First-principles data

amorphous InGaO_x (In/Ga = 1/1), O atom (bonded to 3 Ga; 3.78 Å from the defect) at interstitial H (charge +1; as a hydroxyl; nearest metals Ga at 2.4 Å, Ga at 2.4 Å, In at 2.8 Å, In at 2.9 Å and Ga at 3.0 Å) by HSE06 on r2SCAN geometries (remark: such values missed their lab check; a learned potential made the glass; includes a lasting rearrangement of the glass) -> C_Q(¹⁷O) 5.36 MHz
Al(CH3)2F_ads → Al(CH3)2_ads + F_ads on aluminum-terminated Ni2Al3(10-11) by harmonic transition-state theory on RPBE//rev-vdW-DF2 -> log10 of the rate constant of the forward reaction in s⁻¹ at 200 °C 8.0, log10 of the rate constant of the forward reaction in s⁻¹ at 300 °C 8.9, log10 of the rate constant of the forward reaction in s⁻¹ at 400 °C 9.5, lg(k_rev/s⁻¹) at 300 °C, site-normalised, unit coverages 10.8, log10 γ at 300 °C, γ = reaction probability per gas-surface collision 0.0
amorphous In-Zn oxide (In:Zn = 5:1), O atom (bonded to 3 In and 1 Zn; 3.36 Å from the defect) at an O vacancy holding one H (charge -1; as H on metal; the missing O was bonded to 3 In; nearest metals In at 1.9 Å, In at 2.0 Å, In at 3.4 Å, In at 3.5 Å and Zn at 3.5 Å) by LAK on r2SCAN geometries (remark: such values missed their lab check; a learned potential made the glass; it may ionize in a larger cell; metals trap two of the electrons, and in HSE06 such forms are almost never as stable as charge +1) -> C_Q(¹⁷O) 2.22 MHz
cubic diamond (C), germanium substitutional paired with a magnesium substitutional, charge state 0 by r²SCAN (remark: such values missed their lab check; one k-point can split like atoms by about 0.3 eV) -> initial-state C 1s core-level shift (CLS) in binding energy vs. pristine bulk, mean over 3 atoms 1.8 Å from the defect centre -1.53 eV, C 1s binding-energy shift from the defect-free crystal in the initial-state approximation (average of 3 atoms 2.6 Å from the defect center, 3rd highest shift of 3 distinct groups at that distance) -1.35 eV, initial-state chemical shift of the carbon 1s binding energy with respect to the defect-free host, averaged over 2 atoms 2.6 Å from the defect centre (2nd of 3 environments at that distance in descending order of value) -0.20 eV, initial-state C 1s core-level binding energy shift relative to pristine bulk, averaged over 3 atoms at 2.6 Å from the defect center (highest value among 3 inequivalent site types at that distance) 0.90 eV, initial-state C 1s core-level shift (CLS) in binding energy vs. pristine bulk, mean over 3 atoms 3.0 Å from the defect centre 0.86 eV
gas-phase ligand exchange SiF2(CH3)(N(CH3)2) + HF → SiF3N(CH3)2 + CH4 by transition-state theory with Eckart tunneling on ωB97M-V//ωB97X-D3(BJ) (remark: this method missed its lab check on rates) -> log10 rate constant (cm3 molecule-1 s-1, 100 °C, high-P limit) -32.1, log10 rate constant (cm3 molecule-1 s-1, 200 °C, high-P limit) -28.3, log10 rate constant (cm3 molecule-1 s-1, 300 °C, high-P limit) -25.8, log10 rate constant (cm3 molecule-1 s-1, 400 °C, high-P limit) -24.0
H-covered 3C-SiC(001)(2×1), reaction Al(CH3)3(g) + H* → Al(CH3)2* + CH4(g) (exchange with a surface group; the two bonds swap partners) at a surface Si atom, 1.52 nm² simulation cell by ωB97M-V//r2SCAN+rVV10 (remark: not checked against measurements) -> activation barrier relative to the adsorbed state 1.64 eV, relative energy of the transition state (zero = separated reactants) 1.08 eV, energy barrier of the reverse surface reaction, from adsorbed products 1.76 eV, overall activation energy, largest rise from any state to a later one, with desorption included 1.64 eV
cubic NaCl in Fm-3m, under uniaxial tension along [111], all other stress components relaxed by r²SCAN -> volumetric strain at a tensile strain of 15% 8.5 %, volumetric strain at a tensile strain of 17.5% 10.3 %, volumetric strain at a tensile strain of 20% 12.2 %
H-terminated Si(100)-(2×1) (one H per dimer atom), band of the bend of CH bonded to two C and Ru (mixed with the C-C stretch of CH bonded to two C and Ru; the 2nd highest in wavenumber of 5 such; 2 modes per cell) at the reacting site after the step Si-H* + Ru(EtCp)(dmpd) → Si-Ru(EtCp)* + Hdmpd (dmpd = 2,4-dimethylpentadienyl), slab model with a cell area of 1.2 nm² by GGA-PBEsol (remark: the product may have lower forms) -> harmonic vibrational frequency (intensity-weighted average) 1183 1/cm
corundum (Al2O3), hafnium-for-aluminum substitution paired with an aluminum vacancy, minimum-energy configuration at every charge state by HSE06 (remark: not checked against measurements) -> defect relaxation volume in charge state -2 at EF = E_VBM 14.1 Å3, defect relaxation volume in charge state -2 at EF = E_CBM -2.4 Å3, strain derivative of the defect formation energy, dE_f/dε, for biaxial tension in the (001) plane, q = -2, EF at the VBM -398 meV/%, lowest slope of formation energy vs. tensile strain among defect orientations, uniaxial stress along [100], charge -2, Fermi level at the valence band maximum -168 meV/%, maximum strain derivative of the defect formation energy over orientations, uniaxial tension along [100], charge state -2, Fermi level at the VBM -90 meV/%
WF6 adsorbed on bare tetragonal SrTiO3(001) with TiO2 termination, 0.83 intact molecules per nm² by rev-vdW-DF2//r2SCAN+rVV10 (remark: not checked against measurements; the real surface's reconstruction is left out; at best metastable, as a reacted form is lower in r2SCAN+rVV10) -> binding energy to the surface (negative if bound) -1.99 eV
GaAs(110) slab, initially bare, with F surface coverage of 4.4 atoms per square nanometre, reaction HF(g) → F(surface) + 1/2 H2(g), in-plane supercell area: 1.35 nm2 by RPBE//r2SCAN+rVV10 (remark: r2SCAN+rVV10 missed its lab check on metals; a rebuilt layer, which a real surface needn't reach) -> mean energy of reaction for building up this coverage from zero -0.39 eV
wurtzite Al0.67Sc0.33N(0001) capacitor with short-circuited Mo(110) electrodes, 8 cation planes thick, ordered alloy with zigzag chains of the rarer cation, bcc Mo strained to fit the film, single domain, with 1/3 F added for each outermost cation at its top interface, polarized away from the top interface, at the interface that the polarization points away from by r2SCAN+rVV10 (remark: not checked against measurements; an interface reacted) -> maximum height of the film's N atoms above its outermost cation plane 1.35 angstrom
antipolar orthorhombic (Pbca) ZrO2 with Si on 3.12% of the cation sites and Ce on 3.12% of the cation sites, stress-free, one quasi-random Zr30SiCeO64 cell by r2SCAN+rVV10 (remark: not checked against measurements) -> pseudocubic lattice parameter, shortest axis 5.035 angstrom, intermediate pseudocubic lattice parameter 5.096 angstrom, long-axis lattice parameter of the pseudocubic cell 5.251 angstrom
hydroxylated monoclinic HfO2(-111) surface bearing 2.3 terminal OH, 2.3 bridging OH and 2.3 H2O per nm², reaction O-H* + Hf(NMe2)4 → O-Hf(NMe2)3* + HNMe2 (first ligand exchange), computational cell spanning 1.31 nm^2 by HSE06-D3(BJ)//r2SCAN+rVV10 (remark: not checked against measurements; includes a rearrangement of the surface) -> adsorption energy E_ads of the reactant (negative = exothermic) -1.88 eV
orthorhombic LuSi in Cmcm, carbon interstitial paired with a lutetium vacancy, in a hole beside the vacant site by LAK + defect scattering theory (remark: not checked against measurements; probably only metastable against splitting into two defects) -> average residual resistivity per at.% over crystal directions, dilute limit 77.5 μΩ cm per at.%
bixbyite In2O3 in Ia-3, rhenium-for-indium substitution, 6-coordinate In site, mean In–O bond length 2.18 Å, spin-only moments 2 μB (charge +2) and 3 μB (charge +1), charge +2 in a higher-lying local minimum by HISS (remark: this method missed its lab check) -> E(2+/+) - E_VBM 2.11 eV, E_CBM - E(2+/+) 1.44 eV
the aqueous cleavage of the Si-O bond of Si(CH3)2(OH)-OSi(OH)3 (a cluster model of a low-k organosilicate) by OH⁻ with N(CH3)4⁺, 3 further explicit waters, etchant at 1 mol/L, its parts already together, associative path by r2SCAN-D4/SMD//B3LYP-D4 (remark: this method missed its lab check) -> Gibbs energy of activation at 25 °C taken as the largest increase from the reactants or any preceding minimum 90.9 kJ/mol, log10 of the Eyring rate constant per bond (s⁻¹) at 25 °C and 1 M preassociated etchant -3.1
Si(110) surface with its remaining dangling bonds terminated by H, reaction F* + H* → HF(g) (recombinative desorption) at two top atoms that face each other across a trough (Ge-F and Ge-H), 1.25 nm² simulation cell by transition-state theory on rev-vdW-DF2//r2SCAN+rVV10 (remark: r2SCAN+rVV10 missed its lab check on barriers; the products lie above the transition state) -> log10(k/s⁻¹) at 400 °C 1.3, log10(k/s⁻¹) at 600 °C 4.3, log10(k/s⁻¹) at 800 °C 6.2, log10(k/s⁻¹) at 1000 °C 7.4
cubic Cu2O in Pn-3m, chlorine-for-oxygen substitution, N↑ − N↓ equivalent to 0 μB at q = +1 and 1 μB at q = 0 by r²SCAN (remark: it has rearranged away from the named sites; one charge is never the lowest (negative U); one vibration describes it poorly; one charge would lose its carrier to a band; from an extrapolated curve; such barriers missed their lab check, and real ones can be far lower) -> height of the crossing point above the initial-state minimum in the configuration coordinate diagram, electron capture at q = +1 0.79 eV
the aqueous cleavage of the Sn-O bond of SnF3-OSi(OH)3 (a cluster model of a silicate of Sn) by HF with H3O⁺, 3 further explicit waters, etchant at 1 mol/L, its parts already together, a path on which the metal first binds the new group by ωB97M-V/C-PCM//B3LYP-D4 (remark: this method missed its lab check; the change with temperature is unreliable; the metal has fewer neighbors than in many solids, so may react far more easily than its film; the metal may hold too few waters; ωB97M-V's barriers on metals are below measured ones; forms with a further bridge, which can be much lower, were left out) -> log10 of the Eyring rate constant per bond (s⁻¹) at 80 °C and 1 M preassociated etchant 8.5
diamond-cubic Ge, antimony–vacancy pair (E center), at the measured lattice, charge 0, spin 1/2, about Cs symmetry, nucleus: Sb with 3 Ge at 2.64 to 2.66 Å, part of the defect, 3.56 Å from the atom with the most spin by HSE06 (remark: the isotropic part lacks core polarization) -> A(¹²¹Sb) principal value (smallest in magnitude) 300 MHz, intermediate-magnitude principal value of the ¹²¹Sb hyperfine tensor 329 MHz, ¹²¹Sb A-tensor eigenvalue with the largest absolute value 347 MHz
gas-phase protolysis MoCp2Cl2 + CH3OH → Mo(CH3O)CpCl2 + CpH by PW6B95-D3(BJ)//ωB97X-D3(BJ) (remark: the same calculation in ωB97M-V missed its lab check on transition metals' reaction enthalpies) -> heat of reaction ΔH at 298 K 77.1 kJ/mol
α-quartz GeO2 in P3_121, titanium-for-germanium substitution, q = +1, S = 1/2, approximately C1 symmetry by PBEsol on HSE06 geometries (remark: a lower, rearranged state exists) -> sum of Ge atomic spin populations -0.01 electrons, sum of O atomic spin populations 1.05 electrons, sum of Ti atomic spin populations -0.03 electrons
amorphous phase of In-Ga-Zn-O with 1:4:1 cation stoichiometry, O atom (neighbours Ga at 1.86 Å (which has 4 O), Ga at 1.89 Å (3 O), Zn at 1.98 Å (4 O); 3.09 Å from the defect) at an O vacancy holding one H (charge 0; as H on metal; the missing O was bonded to 3 Ga; nearest metals Ga at 1.8 Å, Ga at 2.1 Å, Ga at 2.3 Å, Zn at 2.8 Å and Ga at 3.1 Å) by HSE06 on r2SCAN geometries (remark: a learned potential made the glass; this form is never the stable one in HSE06) -> s-channel spin population in the atom's projector augmented-wave sphere 0.011 electrons, p contribution to the atom's net spin in its projector augmented-wave (PAW) sphere 0.043 electrons
gas-phase reaction LaCp2(CF3) → LaCp2 + CF3 by a collision-limit estimate on ωB97M(2)//PBE0-D3(BJ) (remark: not checked against measurements) -> upper limit of log10 k∞ (k∞ in s⁻¹) at 200 °C -18.5, upper limit of log10 k∞ (k∞ in s⁻¹) at 300 °C -11.9, upper limit of log10 k∞ (k∞ in s⁻¹) at 400 °C -7.2
amorphous phase of In-Ga-Zn-O with 4:1:1 cation stoichiometry, O atom (bonded to 1 In, 1 Ga and 1 Zn; 2.66 Å from the defect) at an O vacancy (charge +2; the missing O was bonded to 2 In and 1 Zn; nearest metals In at 2.3 Å, Zn at 2.4 Å, In at 2.6 Å, Zn at 2.9 Å and In at 3.1 Å) by r²SCAN (remark: not checked against measurements; a learned potential made the glass; without the cell's charged background, about 0.2 eV higher per unit of positive charge; with the core hole its sign may differ) -> initial-state chemical shift of the O 1s binding energy from its mean in the defect-free film 0.05 eV, ΔEB(O 1s, initial state) with respect to the same site in the defect-free cell 0.12 eV
Te_Mo in free-standing monolayer 2H-MoTe2 by r2SCAN+rVV10 (remark: such values missed their lab check) -> E(+/0) - E_VBM 0.05 eV
amorphous phase of In-Ga-Zn-O with 2:1:2 cation stoichiometry, Zn atom (bonded to 4 O; 3.57 Å from the defect) at an O vacancy (charge 0; the missing O was bonded to 1 Ga and 3 Zn; nearest metals Zn at 1.2 Å, Ga at 1.9 Å, Zn at 2.3 Å, Zn at 2.6 Å and Zn at 3.6 Å) by r²SCAN (remark: not checked against measurements; a learned potential made the glass; with the core hole its sign may differ) -> initial-state chemical shift of the Zn 1s binding energy from its mean in the defect-free film -0.20 eV, ΔEB(Zn 1s, initial state) with respect to the same site in the defect-free cell -0.05 eV
Si–O bond cleavage in Si(OH)2F-OSiH3 (a cluster model of SiO2) by H3PO4 in aqueous solution, 6 additional explicit H₂O, etchant at 1 mol L⁻¹, alternative pathway (associative) rather than the lowest found by ωB97M-V/C-PCM//B3LYP-D4 (remark: this method missed its lab check) -> Gibbs energy of activation at 25 °C taken as the largest increase from the reactants or any preceding minimum 77.9 kJ/mol
gaseous TaCl2Br2, name: dibromodichlorotantalum by G0W0@ωB97X-D3(BJ)//ωB97X-D3(BJ) (remark: not checked against measurements) -> electron binding energy of occupied level 7, numbered downward from the highest with degenerate levels taken together 12.6 eV, electron binding energy of occupied level 8, numbered downward from the highest with degenerate levels taken together 12.9 eV, electron binding energy of occupied level 9, numbered downward from the highest with degenerate levels taken together 13.0 eV, electron binding energy of occupied level 10, numbered downward from the highest with degenerate levels taken together 13.3 eV, electron binding energy of occupied level 11, numbered downward from the highest with degenerate levels taken together 13.8 eV, electron binding energy of occupied level 12, numbered downward from the highest with degenerate levels taken together 14.3 eV
shorted FeCAP made of (001)-oriented Pca21 Hf0.5Zr0.5O2 and Mo(110) electrodes, 8 cation planes thick, ordered alloy, bcc Mo strained to fit the film, abrupt single-domain model, polarization counted from cubic fluorite, with Nb in place of the metal of the electrode's first plane at its top interface, polarized away from the top interface, at the interface that the polarization points away from by r2SCAN+rVV10 (remark: not checked against measurements) -> surface density of contacts between the film's O and the electrode's Nb 22.7 per nm², shortest contact distance between film O and electrode Nb atoms 2.11 angstrom, mean contact distance between the film's oxygen and the electrode's niobium atoms 2.24 angstrom, surface density of contacts between the film's Zr and the electrode's Nb 15.1 per nm², shortest contact distance between film Zr and electrode Nb atoms 3.00 angstrom, mean contact distance between the film's zirconium and the electrode's niobium atoms 3.61 angstrom
monoclinic ZrO2, aluminum-for-zirconium substitution paired with a germanium-for-zirconium substitution, charge 0, spin 1/2, about C1 symmetry, nucleus: O with 4 Zr at 2.13 to 2.29 Å, 2.83 Å from the atom with the most spin by HSE06 (remark: a lower, rearranged state exists) -> l = 1 component of the spin population in the atom's PAW sphere 0.012 electrons